tetragonal CuAu<sub>4</sub> [I4/mmm] by r²SCAN → ΔE<sub>f</sub> -0.03 eV/atom